First-principles data

EAM (force field) run on tetragonal Ta4CoAl [P4/mcc] finished: bulk elastic modulus = 152 GPa
MACE-MPA-0 (machine-learned potential) run on tetragonal IrNi3CuAl5 [P4mm] finished: bulk elastic modulus = 177 GPa
r2SCAN meta-GGA run on cubic Ac3La [Pm-3m] finished: bulk elastic modulus = 22 GPa
PET-MAD-S 1.6 (machine-learned potential) run on tetragonal FrNa2SbS4 [I-42m] finished: bulk elastic modulus = 23 GPa
GGA-PBEsol run on Cd2Si2As3P [C2] finished: bulk elastic modulus = 71 GPa
EAM (force field) run on monoclinic Mg2Au3Ag4 [C2/m] finished: bulk elastic modulus = 97 GPa
r2SCAN meta-GGA run on YMnGe [P4/nmm] (remark: doubtful) finished: bulk elastic modulus = 84 GPa
HSE06 hybrid DFT run on trigonal RbAg3Se2 [P-3m1] finished: bulk elastic modulus = 10 GPa
GGA-PBEsol run on triclinic AgCuGa2TeSe3 [P1] finished: bulk elastic modulus = 61 GPa
MACE-MPA-0 (machine-learned potential) run on monoclinic Ir2Al8Ge [C2/m] finished: bulk elastic modulus = 148 GPa
PET-MAD-S 1.6 (machine-learned potential) run on tetragonal Sc5SiS4 [I4/m] finished: bulk elastic modulus = 90 GPa
HSE06 hybrid DFT run on hexagonal La2Pt8NiPd [P-6m2] finished: bulk elastic modulus = 184 GPa
PET-OMAD-S (machine-learned potential) run on orthorhombic Cu12Ga3Ge [Fmm2] finished: bulk elastic modulus = 131 GPa
MACE-MPA-0 (machine-learned potential) run on monoclinic Sr2PdTeO6 [C2/m] finished: bulk elastic modulus = 96 GPa
MACE-MPA-0 (machine-learned potential) run on tetragonal CoNi5Cu4 [P4/mmm] finished: bulk elastic modulus = 166 GPa
GGA-PBEsol run on tetragonal Fe2CrCSn [P4/mmm] finished: bulk elastic modulus = 198 GPa
PET-OMAD-S (machine-learned potential) run on CaInAs [P4/nmm] finished: bulk elastic modulus = 38 GPa
GGA-PBEsol run on MgLaNiAl [Cmc21] finished: bulk elastic modulus = 71 GPa
PET-OMat-S (machine-learned potential) run on orthorhombic Ti2CoIrGe2 [Pmc21] finished: bulk elastic modulus = 171 GPa
GGA-PBEsol run on orthorhombic MnCo2 [Cmcm] finished: bulk elastic modulus = 306 GPa
MACE-MPA-0+D3(BJ) (machine-learned potential) run on tetragonal ordered Al0.5In0.5O [I4mm] finished: bulk elastic modulus = 104 GPa
EAM (force field) run on monoclinic Ag4Al7 [C2/m] finished: bulk elastic modulus = 100 GPa
PET-OMat-S (machine-learned potential) run on orthorhombic LaGd5PtMg2 [Amm2] finished: bulk elastic modulus = 37 GPa
Stillinger-Weber (force field) run on triclinic Zn4Cd6SeSTe8 [P1] finished: bulk elastic modulus = 51 GPa